Relaxed structures from a DFT study of Fe on Ga's site next to a vacancy of N in GaN (P63mc)

They can include metastable forms and reference structures, such as a clean host or a free molecule. Learned potentials proposed many of the starting structures, and made any amorphous part.

A periodic cell (FeGa77N77, net moment 4 μB), relaxed in HSE06:
155
Lattice="11.1438 -2.7574 5.1846 -1.592 -8.2721 10.3692 6.3679 -5.5148 -10.3692" pbc="T T T"
N 7.951 -6.428 -8.416
Ga 6.37 -7.359 -7.776
N 6.368 -7.356 -5.823
N 9.548 -7.351 -5.824
N 12.724 -7.351 -5.82
N 4.785 -4.591 -5.83
Ga 6.369 -9.196 -5.179
Ga 4.78 -6.439 -5.184
Ga 7.957 -6.434 -5.191
Ga 11.139 -6.432 -5.185
N 6.37 -9.191 -3.229
N 9.556 -9.188 -3.232
N 12.741 -9.189 -3.231
N 15.931 -9.178 -3.226
N 4.778 -6.432 -3.232
N 7.964 -6.429 -3.237
N 11.153 -6.432 -3.23
N 3.187 -3.677 -3.233
N 6.37 -3.676 -3.228
Ga 4.778 -10.113 -2.564
Ga 7.962 -10.11 -2.592
Ga 11.147 -10.109 -2.593
Ga 14.329 -10.108 -2.589
Ga 6.372 -7.354 -2.592
Ga 9.556 -7.351 -2.594
Ga 12.742 -7.354 -2.59
Ga 15.936 -7.346 -2.59
Ga 4.777 -4.596 -2.589
Ga 7.963 -4.595 -2.588
N 6.412 -12.88 -0.628
N 4.786 -10.067 -0.629
N 7.969 -10.106 -0.639
N 11.151 -10.108 -0.639
N 14.332 -10.109 -0.637
N 12.741 -7.351 -0.638
N 3.18 -7.344 -0.637
N 6.38 -7.34 -0.638
N 9.558 -7.349 -0.64
N 4.78 -4.596 -0.637
N 7.966 -4.59 -0.636
N 11.145 -4.592 -0.638
N 3.191 -1.846 -0.638
Ga 7.966 -11.95 -0.011
Ga 14.333 -11.95 0.005
Ga 11.152 -11.948 -0.001
Ga 3.195 -9.192 -0.01
Ga 6.368 -9.188 -0.011
Ga 9.556 -9.189 -0.003
Ga 12.739 -9.19 0.002
Ga 4.779 -6.437 -0.004
Ga 7.966 -6.429 0
Ga 11.147 -6.43 0
Ga 14.328 -6.429 -0.001
Ga 3.186 -3.679 0
Ga 6.37 -3.676 0.002
Ga 1.598 -0.91 -0.009
Fe 4.758 -11.968 0.094
N 9.549 -14.705 1.953
N 7.935 -11.947 1.952
N 11.135 -11.949 1.955
N 14.327 -11.949 1.957
N 3.185 -9.203 1.953
N 6.359 -9.213 1.951
N 9.55 -9.193 1.953
N 12.736 -9.191 1.954
N 1.593 -6.438 1.955
N 4.776 -6.437 1.953
N 7.956 -6.441 1.956
N 11.144 -6.434 1.954
N 3.183 -3.675 1.956
N 6.368 -3.677 1.957
N 9.551 -3.675 1.961
Ga 6.33 -12.858 2.563
Ga 9.542 -12.87 2.591
Ga 12.734 -12.867 2.594
Ga 4.767 -10.152 2.557
Ga 7.96 -10.111 2.589
Ga 11.143 -10.11 2.592
Ga 14.329 -10.112 2.595
Ga 3.188 -7.356 2.592
Ga 6.362 -7.361 2.591
Ga 9.553 -7.354 2.592
Ga 12.737 -7.353 2.592
Ga 1.593 -4.598 2.594
Ga 4.776 -4.596 2.592
Ga 7.96 -4.598 2.596
Ga 11.145 -4.594 2.595
Ga 3.184 -1.835 2.592
Ga 6.369 -1.837 2.594
N 6.355 -12.862 4.523
N 9.546 -12.866 4.544
N 12.733 -12.864 4.548
N 1.591 -10.108 4.546
N 4.774 -10.126 4.52
N 7.96 -10.11 4.542
N 11.142 -10.109 4.546
N 3.186 -7.356 4.546
N 6.365 -7.36 4.544
N 9.553 -7.354 4.547
N 12.736 -7.351 4.547
N 1.594 -4.597 4.547
N 4.776 -4.596 4.547
N 11.145 -4.596 4.549
N 14.291 -15.644 4.57
N 7.955 -4.607 4.55
Ga 12.731 -14.705 5.179
Ga 4.778 -11.948 5.194
Ga 7.956 -11.947 5.175
Ga 11.143 -11.947 5.182
Ga 3.184 -9.194 5.177
Ga 6.366 -9.197 5.175
Ga 9.552 -9.191 5.184
Ga 12.735 -9.19 5.184
Ga 1.592 -6.436 5.189
Ga 4.776 -6.435 5.184
Ga 7.958 -6.44 5.184
Ga 11.145 -6.432 5.183
Ga 3.184 -3.677 5.184
Ga 6.369 -3.676 5.182
Ga 9.549 -3.679 5.18
N 12.757 -14.703 7.143
N 7.958 -11.949 7.131
N 11.143 -11.948 7.138
N 3.188 -9.193 7.133
N 6.367 -9.192 7.131
N 9.551 -9.192 7.138
N 1.595 -6.434 7.14
N 4.78 -6.433 7.138
N 7.965 -6.43 7.139
N 11.144 -6.435 7.139
Ga 9.551 -12.865 7.777
Ga 12.733 -12.863 7.778
Ga 1.593 -10.108 7.777
Ga 4.778 -10.108 7.781
Ga 7.96 -10.11 7.776
Ga 11.143 -10.11 7.779
Ga 3.186 -7.352 7.776
Ga 6.371 -7.353 7.777
Ga 9.553 -7.355 7.78
Ga 0 -7.349 7.803
N 4.781 -10.109 9.733
N 7.963 -10.108 9.73
N 11.144 -10.109 9.732
N 3.202 -7.352 9.731
N 6.376 -7.353 9.731
N 9.555 -7.354 9.733
Ga 7.963 -11.943 10.376
Ga 11.143 -11.944 10.375
Ga 3.185 -9.19 10.366
Ga 6.373 -9.191 10.375
Ga 9.553 -9.191 10.381
N 11.145 -11.947 12.326
N 6.369 -9.192 12.329
N 9.552 -9.192 12.333
Ga 7.964 -10.107 12.99
